{"formula": "YRu6P4", "sg": "P-6m2", "case": "neutral ruthenium vacancy (12-fold site), 33 atoms/cell", "xc": "BLYP", "remark": "doubtful: the average over energy may be far from the value at the Fermi level itself, and can even change the other way", "density of states within about 0.4 eV of the Fermi level [states/eV per atom]": 0.517}